Compound	Space group	Method	Result
Rb3Ca2BiO6	C2/m	r²SCAN	avg. Bader vol. (Rb) 22.8 Å3; avg. Bader vol. (Ca) 12.2 Å3; avg. Bader vol. (Bi) 13.4 Å3; avg. Bader vol. (O) 16.0 Å3
C6H14O5	P2_1	r2SCAN+rVV10	avg. Bader vol. (C) 6.9 Å3; avg. Bader vol. (H) 5.0 Å3; avg. Bader vol. (O) 14.9 Å3
CsGdHgSe3	Cmcm	r2SCAN+rVV10	avg. Bader vol. (Cs) 37.5 Å3; avg. Bader vol. (Gd) 17.5 Å3; avg. Bader vol. (Hg) 24.2 Å3; avg. Bader vol. (Se) 36.1 Å3
Ba2In2Bi3	C2/m	r2SCAN+rVV10	avg. Bader vol. (Ba) 30.7 Å3; avg. Bader vol. (In) 30.3 Å3; avg. Bader vol. (Bi) 46.5 Å3
BaPd2O4	I4_1/a	r²SCAN	avg. Bader vol. (Ba) 22.7 Å3; avg. Bader vol. (Pd) 14.8 Å3; avg. Bader vol. (O) 12.4 Å3
RaCuFeCmO5	P4mm	r2SCAN+U	avg. Bader vol. (Ra) 24.7 Å3; avg. Bader vol. (Cu) 10.3 Å3; avg. Bader vol. (Fe) 8.7 Å3; average QTAIM atomic volume of Cm 16.1 Å3; avg. Bader vol. (O) 12.6 Å3
ordered Ca3Mg1.5Zn0.5	P2_1/m	r²SCAN	avg. Bader vol. (Ca) 19.7 Å3; avg. Bader vol. (Mg) 51.0 Å3; avg. Bader vol. (Zn) 50.4 Å3
NbPtGa	P-6m2	r²SCAN	avg. Bader vol. (Nb) 13.8 Å3; avg. Bader vol. (Pt) 19.8 Å3; avg. Bader vol. (Ga) 13.7 Å3
Eu(SO4)(OH)	P2_1/c	r²SCAN	avg. Bader vol. (Eu) 14.7 Å3; avg. Bader vol. (H) 2.3 Å3; avg. Bader vol. (S) 3.3 Å3; avg. Bader vol. (O) 13.8 Å3
Sc5Cl8	C2/m	r2SCAN+rVV10	avg. Bader vol. (Sc) 13.3 Å3; avg. Bader vol. (Cl) 28.9 Å3
V6W2Al	C2/m	r²SCAN	avg. Bader vol. (V) 12.0 Å3; avg. Bader vol. (W) 21.5 Å3; avg. Bader vol. (Al) 11.7 Å3
A15 Nb3Ga	-	r²SCAN	avg. Bader vol. (Nb) 17.1 Å3; avg. Bader vol. (Ga) 17.6 Å3
Y2Pt3AuSi4	P-4m2	r²SCAN	avg. Bader vol. (Y) 15.1 Å3; avg. Bader vol. (Pt) 24.8 Å3; avg. Bader vol. (Au) 21.6 Å3; avg. Bader vol. (Si) 12.2 Å3
SrLaRh5As2	P4/mmm	r²SCAN	avg. Bader vol. (Sr) 17.5 Å3; avg. Bader vol. (La) 18.1 Å3; avg. Bader vol. (Rh) 18.8 Å3; avg. Bader vol. (As) 18.4 Å3
Sr2CoFeO6	Cmmm	r2SCAN+U	avg. Bader vol. (Sr) 15.0 Å3; avg. Bader vol. (Co) 6.9 Å3; avg. Bader vol. (Fe) 6.6 Å3; avg. Bader vol. (O) 11.7 Å3
C5H6N4O5	P2_1/c	r2SCAN+rVV10	avg. Bader vol. (C) 9.5 Å3; avg. Bader vol. (H) 3.9 Å3; avg. Bader vol. (O) 14.8 Å3; avg. Bader vol. (N) 9.0 Å3
Cs2Sn2Sb2Te	C2/m	r2SCAN+rVV10	avg. Bader vol. (Cs) 41.9 Å3; avg. Bader vol. (Sn) 31.7 Å3; avg. Bader vol. (Sb) 48.8 Å3; avg. Bader vol. (Te) 50.7 Å3
LiSrTiF6	Cc	r2SCAN+U	avg. Bader vol. (Li) 2.9 Å3; avg. Bader vol. (Sr) 17.6 Å3; avg. Bader vol. (Ti) 8.0 Å3; avg. Bader vol. (F) 15.9 Å3
Ti4Mn	I4/m	r²SCAN	avg. Bader vol. (Ti) 14.4 Å3; avg. Bader vol. (Mn) 20.2 Å3
Sc2TiRh3	Cmmm	r²SCAN	avg. Bader vol. (Sc) 10.0 Å3; avg. Bader vol. (Ti) 9.8 Å3; avg. Bader vol. (Rh) 22.0 Å3
Sc2Co5SnSi2	P4/mbm	r²SCAN	avg. Bader vol. (Sc) 10.4 Å3; avg. Bader vol. (Co) 14.7 Å3; avg. Bader vol. (Sn) 18.7 Å3; avg. Bader vol. (Si) 12.2 Å3
CaAu2Cl8	C2/c	r2SCAN+rVV10	avg. Bader vol. (Ca) 13.2 Å3; avg. Bader vol. (Au) 20.0 Å3; avg. Bader vol. (Cl) 30.0 Å3
LaRuPdSi2	I-4m2	r²SCAN	avg. Bader vol. (La) 20.5 Å3; avg. Bader vol. (Ru) 19.2 Å3; avg. Bader vol. (Pd) 18.6 Å3; avg. Bader vol. (Si) 15.5 Å3
K2Li2TiSe4	I-42m	r2SCAN+rVV10	avg. Bader vol. (K) 23.9 Å3; avg. Bader vol. (Li) 4.1 Å3; avg. Bader vol. (Ti) 10.9 Å3; avg. Bader vol. (Se) 50.0 Å3
Pu3Zn22	I4_1/amd	r²SCAN	avg. Bader vol. (Pu) 22.1 Å3; avg. Bader vol. (Zn) 15.2 Å3
ScHfAs2	R-3m	r²SCAN	avg. Bader vol. (Sc) 11.0 Å3; avg. Bader vol. (Hf) 14.1 Å3; avg. Bader vol. (As) 27.4 Å3
SeF	P1	r2SCAN+rVV10	avg. Bader vol. (Se) 24.7 Å3; avg. Bader vol. (F) 14.7 Å3
Ba2Pt3RhO12	R-3m	r²SCAN	avg. Bader vol. (Ba) 26.7 Å3; avg. Bader vol. (Pt) 11.8 Å3; avg. Bader vol. (Rh) 10.3 Å3; avg. Bader vol. (O) 12.3 Å3
TaNb3Ga2B2	P3m1	r²SCAN	avg. Bader vol. (Ta) 14.4 Å3; avg. Bader vol. (Nb) 14.2 Å3; avg. Bader vol. (Ga) 19.8 Å3; avg. Bader vol. (B) 11.9 Å3
NaCuZrTeSe2	Cmcm	r²SCAN	avg. Bader vol. (Na) 10.3 Å3; avg. Bader vol. (Cu) 14.3 Å3; avg. Bader vol. (Zr) 14.0 Å3; avg. Bader vol. (Te) 38.4 Å3; avg. Bader vol. (Se) 34.4 Å3
NaIrTl2H6	P-3m1	r²SCAN	avg. Bader vol. (Na) 9.8 Å3; avg. Bader vol. (Ir) 18.5 Å3; avg. Bader vol. (Tl) 33.6 Å3; avg. Bader vol. (H) 8.5 Å3
SrPu4O12	C2/m	r2SCAN+U	avg. Bader vol. (Sr) 15.7 Å3; avg. Bader vol. (Pu) 15.3 Å3; avg. Bader vol. (O) 16.4 Å3